* La4SnTe3 in Cmmm: r²SCAN density 6.29 g/cm³, energy above competing phases 6 meV/atom, states at Fermi level 0.45 per eV per atom
* monoclinic La₂HgS₄ in C2/m: r²SCAN density 4.98 g/cm³, energy above competing phases 13 meV/atom, cohesive energy 4.73 eV/atom
* cubic PdAsS in P2₁3: r²SCAN density 6.58 g/cm³, energy above competing phases -52 meV/atom, cohesive energy 3.71 eV/atom, states at Fermi level 0.48 per eV per atom
* BaGaBi2 in C2/m: r²SCAN density 7.36 g/cm³, cohesive energy 2.89 eV/atom, states at Fermi level 0.473 per eV per atom
* monoclinic PbCu₂O₂ in C2/c: r²SCAN+U+rVV10 density 8.28 g/cm³, energy above competing phases -8 meV/atom
* orthorhombic Tm₂AlS in Cmcm: HSE density 7.57 g/cm³, energy above competing phases 10 meV/atom
* half-Heusler hafnium nickel stannide in F-43m: r²SCAN density 10.54 g/cm³, energy above competing phases -199 meV/atom, cohesive energy 5.44 eV/atom; vs experiment: density = 10.5 g/cm³ (AgAsMg type, powder, X-ray density)
* orthorhombic MgFeAl₆Si₂O₁₂(BO₃)₂ in Pmc2₁: r²SCAN+U density 3.07 g/cm³, energy above competing phases 0 meV/atom
* trigonal ordered Ba₀.₅Sr₀.₅Fe₂O₄ in P-31m: r²SCAN+U density 4.59 g/cm³, energy above competing phases -4 meV/atom
* monoclinic CrGeO₄ in C2/m: r²SCAN+U density 5.52 g/cm³, energy above competing phases 32 meV/atom, states at Fermi level 0.02 per eV per atom
* tetragonal LaPt₃Si in P4mm: r²SCAN density 13.33 g/cm³, energy above competing phases -51 meV/atom, cohesive energy 6.30 eV/atom, states at Fermi level 0.62 per eV per atom
* stannite Cu₂HgSnTe₄: GGA-PBEsol density 6.74 g/cm³, energy above competing phases 21 meV/atom, states at Fermi level 0.07 per eV per atom; vs experiment: density = 6.7539 g/cm³ (tetragonal, calculated from lattice parameters, X-ray diffraction)
* cadmium metagermanate ilmenite: rev-vdW-DF2 density 6.70 g/cm³, energy above competing phases 6 meV/atom; vs experiment: CdGeO3 (diopside type, C2/c): density = 5.7 g/cm³ (direct density measurement)
* dhcp Pr in P63/mmc: r²SCAN density 6.40 g/cm³, energy above competing phases 0 meV/atom, states at Fermi level 1.26 per eV per atom; vs experiment: density = 6779 kg/m³, or 6.779 g/cm³ (hexagonal)
* cubic Cu₆FeSnS₈ in F-43m: r²SCAN density 4.57 g/cm³, energy above competing phases 12 meV/atom, cohesive energy 3.85 eV/atom, states at Fermi level 0.56 per eV per atom
* A15 Ti₃Hg in Pm-3n: r²SCAN density 8.25 g/cm³, energy above competing phases -55 meV/atom, states at Fermi level 0.83 per eV per atom